Calculated properties

Sc2I3 (C2/m, no. 12) | PET-OMat-S+D3(BJ) (machine-learned potential) | bulk modulus: 19 GPa
Cu6NiCo (P3m1, no. 156) | EAM (force field) | bulk modulus: 138 GPa
Ga2S2Te (I41md, no. 109) | DFT-PBEsol | bulk modulus: 28 GPa
TiHf3As4 (P3m1, no. 156) | DFT-PBEsol | bulk modulus: 134 GPa
TiZrRb4Sb4 (I222, no. 23) | PET-OMat-S (machine-learned potential) | bulk modulus: 16 GPa
In2ZnMg3 (P4/mmm, no. 123) | MACE-MPA-0 (machine-learned potential) | bulk modulus: 41 GPa
Ga2LaAg3O6 (C2/m, no. 12) | SevenNet-0 (machine-learned potential) | bulk modulus: 112 GPa
AuTa5 (Cmmm, no. 65) | DFT-PBEsol | bulk modulus: 214 GPa
InNbTi2 (P4/mmm, no. 123) | DFT-PBEsol | bulk modulus: 121 GPa
Nb2Zr2C3 (R-3m, no. 166) | DFT-PBEsol | bulk modulus: 204 GPa
AuPd2Cr (P4/mmm, no. 123) | DFT-PBEsol | bulk modulus: 183 GPa
Ga3AlMn3YO12 (R-3, no. 148) | DFT-r2SCAN (remark: not the ground state) | bulk modulus: 224 GPa
NbTa2Hf2C5 (I4/mmm, no. 139) | DFT-PBEsol | bulk modulus: 301 GPa
Nb2FeO6 (C2/m, no. 12) | DFT-PBEsol | bulk modulus: 114 GPa
MoPd2Si3 (Pmc21) | PET-OMAD-S (machine-learned potential) | bulk modulus: 185 GPa
Au4GeO4 (P42/n) | DFT-r2SCAN | bulk modulus: 84 GPa
W4S6TeSe (Pm, no. 6) | GFN1-xTB (tight binding) (remark: doubtful: it relaxed to a cell whose proportions differ from the given one's by over 8%) | bulk modulus: 69 GPa
Co3VZr2 (R-3m, no. 166) | PET-OMat-S (machine-learned potential) | bulk modulus: 163 GPa
Mn2YSi (R3m, no. 160) | MACE-MPA-0 (machine-learned potential) | bulk modulus: 104 GPa
In2PdCa (Cmcm, no. 63) | MACE-MPA-0 (machine-learned potential) | bulk modulus: 52 GPa
Sn2InPt3La3 (Amm2, no. 38) | MACE-MPA-0 (machine-learned potential) | bulk modulus: 85 GPa
Y2Sb (P4/nmm) | DFT-PBEsol | bulk modulus: 67 GPa
Al2Ir3Mo (P4/mmm, no. 123) | DFT-PBEsol | bulk modulus: 276 GPa
KNaCa2Br6 (R3) | PET-OMAD-S (machine-learned potential) | bulk modulus: 22 GPa